DFT results

PBE+U predicts that tetragonal CaFe2F8 (I422, No. 97) has an a of 5.219 angstrom and a lattice constant c of 10.94 angstrom.

RPBE gives tetragonal KYTi2O6 (P4/mmm, No. 123) a calculated E_gap of 1.7 eV.

DFT (PBEsol) predicts that orthorhombic Y2Sc5InN8 (C222, No. 21) has a me* of 0.23 m0.

HSE06 hybrid DFT gives rutile (TiO2) a calculated E_gap of 3.4 eV. In the lab, it shows a band gap of 3.03 eV (rutile, direct forbidden).

r2SCAN meta-GGA predicts that trigonal ZrMoN2 (P-3m1, No. 164) has a mean atomic volume of 11 Å^3/atom.

GFN1-xTB (tight binding) gives orthorhombic SnSi3Ge4 (Amm2, No. 38) (biaxial ε∥ = -1.2%, (001) plane) an E_strained − E_unstrained of 2.203 meV atom⁻¹ and a mean in-plane stress σ∥ (positive = tensile) of -1.242 GPa.

DFT-LDA predicts that orthorhombic MgZnO2 (Pmc21, No. 26) (remark: doubtful: it includes the strain energy of another functional's geometry) has an enthalpy of formation of -2.3 eV per atom.

DFT-LDA predicts that trigonal PbZnSSe (P3m1, No. 156) has a calculated Eg^dir of 0.373 eV.